Calculated properties

## PdPtSi2 (space group No. 11)
r2SCAN results
remark: metallic, and in good metals electrons carry most of the heat
electronic part of the thermal conductivity at room temperature derived from the electrical resistivity via the W–F law: 40 W/(m K)
K/μ: 2.30
P-wave velocity V_P: 5.27 km s⁻¹
v_t: 2.76 km s⁻¹
mean sound speed: 3.09 km s⁻¹
Debye temperature (Θ_D): 374 K
κ_min: 0.99 W/(m K)

## CuIrLa (space group No. 74)
r2SCAN results
remark: metallic, and in good metals electrons carry most of the heat
electronic part of the thermal conductivity at room temperature derived from the electrical resistivity via the W–F law: 16 W/(m K)
K/μ: 3.45
P-wave velocity V_P: 3.89 km s⁻¹
v_t: 1.78 km s⁻¹
mean sound speed: 2.01 km s⁻¹
Debye temperature (Θ_D): 227 K
κ_min: 0.60 W/(m K)

## La2MgN2 (space group I4/mmm)
r2SCAN results
remark: metallic, and in good metals electrons carry most of the heat
electronic part of the thermal conductivity at room temperature derived from the electrical resistivity via the W–F law: 7.8 W/(m K)
K/μ: 1.64
P-wave velocity V_P: 5.44 km s⁻¹
v_t: 3.16 km s⁻¹
mean sound speed: 3.50 km s⁻¹
Debye temperature (Θ_D): 388 K
κ_min: 0.90 W/(m K)

## Ca2Ni3Sn (space group No. 166)
r2SCAN results
remark: metallic, and in good metals electrons carry most of the heat
electronic part of the thermal conductivity at room temperature derived from the electrical resistivity via the W–F law: 26 W/(m K)
K/μ: 2.40
P-wave velocity V_P: 4.82 km s⁻¹
v_t: 2.50 km s⁻¹
mean sound speed: 2.80 km s⁻¹
Debye temperature (Θ_D): 320 K
κ_min: 0.81 W/(m K)

## MgNd2Ni2 (space group No. 127)
r2SCAN results
remark: metallic, and in good metals electrons carry most of the heat
electronic part of the thermal conductivity at room temperature derived from the electrical resistivity via the W–F law: 14 W/(m K)
K/μ: 2.56
P-wave velocity V_P: 3.87 km s⁻¹
v_t: 1.96 km s⁻¹
mean sound speed: 2.19 km s⁻¹
Debye temperature (Θ_D): 234 K
κ_min: 0.56 W/(m K)

## CaCuY2 (space group No. 123)
r2SCAN results
remark: metallic, and in good metals electrons carry most of the heat
electronic part of the thermal conductivity at room temperature derived from the electrical resistivity via the W–F law: 15 W/(m K)
K/μ: 1.86
P-wave velocity V_P: 4.23 km s⁻¹
v_t: 2.37 km s⁻¹
mean sound speed: 2.64 km s⁻¹
Debye temperature (Θ_D): 255 K
κ_min: 0.53 W/(m K)

## AgGa3Sc2 (space group No. 156)
r2SCAN results
remark: metallic, and in good metals electrons carry most of the heat
electronic part of the thermal conductivity at room temperature derived from the electrical resistivity via the W–F law: 25 W/(m K)
K/μ: 1.59
P-wave velocity V_P: 5.16 km s⁻¹
v_t: 3.02 km s⁻¹
mean sound speed: 3.35 km s⁻¹
Debye temperature (Θ_D): 378 K
κ_min: 0.90 W/(m K)

## PtY3Zn2 (space group No. 164)
r2SCAN results
remark: metallic, and in good metals electrons carry most of the heat
electronic part of the thermal conductivity at room temperature derived from the electrical resistivity via the W–F law: 18 W/(m K)
K/μ: 2.12
P-wave velocity V_P: 4.24 km s⁻¹
v_t: 2.28 km s⁻¹
mean sound speed: 2.55 km s⁻¹
Debye temperature (Θ_D): 271 K
κ_min: 0.62 W/(m K)

## COTi4 (space group No. 109)
r2SCAN results
remark: metallic, and in good metals electrons carry most of the heat
electronic part of the thermal conductivity at room temperature derived from the electrical resistivity via the W–F law: 20 W/(m K)
K/μ: 1.84
P-wave velocity V_P: 8.37 km s⁻¹
v_t: 4.70 km s⁻¹
mean sound speed: 5.23 km s⁻¹
Debye temperature (Θ_D): 669 K
κ_min: 1.8 W/(m K)

## GaMoNi2 (space group No. 123)
r2SCAN results
remark: metallic, and in good metals electrons carry most of the heat
electronic part of the thermal conductivity at room temperature derived from the electrical resistivity via the W–F law: 38 W/(m K)
K/μ: 2.40
P-wave velocity V_P: 5.95 km s⁻¹
v_t: 3.08 km s⁻¹
mean sound speed: 3.45 km s⁻¹
Debye temperature (Θ_D): 444 K
κ_min: 1.3 W/(m K)

## Pt2RhZn3 (space group No. 123)
r2SCAN results
remark: metallic, and in good metals electrons carry most of the heat
electronic part of the thermal conductivity at room temperature derived from the electrical resistivity via the W–F law: 160 W/(m K)
K/μ: 4.06
P-wave velocity V_P: 4.37 km s⁻¹
v_t: 1.88 km s⁻¹
mean sound speed: 2.13 km s⁻¹
Debye temperature (Θ_D): 264 K
κ_min: 0.79 W/(m K)

## Sn2TaTi3 (space group No. 164)
r2SCAN results
remark: metallic, and in good metals electrons carry most of the heat
electronic part of the thermal conductivity at room temperature derived from the electrical resistivity via the W–F law: 9.8 W/(m K)
K/μ: 2.24
P-wave velocity V_P: 4.88 km s⁻¹
v_t: 2.58 km s⁻¹
mean sound speed: 2.88 km s⁻¹
Debye temperature (Θ_D): 326 K
κ_min: 0.81 W/(m K)

## B4YZr (space group No. 71)
r2SCAN results
remark: metallic, and in good metals electrons carry most of the heat
electronic part of the thermal conductivity at room temperature derived from the electrical resistivity via the W–F law: 77 W/(m K)
K/μ: 1.02
P-wave velocity V_P: 9.20 km s⁻¹
v_t: 6.00 km s⁻¹
mean sound speed: 6.58 km s⁻¹
Debye temperature (Θ_D): 877 K
κ_min: 2.4 W/(m K)

## Co7Mn9 (space group No. 221)
r2SCAN results
remark: metallic, and in good metals electrons carry most of the heat
PBEsol Wiedemann-Franz electronic thermal conductivity κ_el at room temperature: 46 W/(m K)
K/μ: 1.62
P-wave velocity V_P: 6.27 km s⁻¹
v_t: 3.65 km s⁻¹
mean sound speed: 4.05 km s⁻¹
Debye temperature (Θ_D): 529 K
κ_min: 1.5 W/(m K)

## B2CoW2 (space group No. 71)
r2SCAN results
remark: metallic, and in good metals electrons carry most of the heat
electronic part of the thermal conductivity at room temperature derived from the electrical resistivity via the W–F law: 41 W/(m K)
K/μ: 1.57
P-wave velocity V_P: 6.72 km s⁻¹
v_t: 3.94 km s⁻¹
mean sound speed: 4.37 km s⁻¹
Debye temperature (Θ_D): 601 K
κ_min: 1.7 W/(m K)

## Ir2LaTi2 (space group No. 139)
r2SCAN results
remark: metallic, and in good metals electrons carry most of the heat
electronic part of the thermal conductivity at room temperature derived from the electrical resistivity via the W–F law: 16 W/(m K)
K/μ: 4.48
P-wave velocity V_P: 4.24 km s⁻¹
v_t: 1.76 km s⁻¹
mean sound speed: 1.99 km s⁻¹
Debye temperature (Θ_D): 218 K
κ_min: 0.59 W/(m K)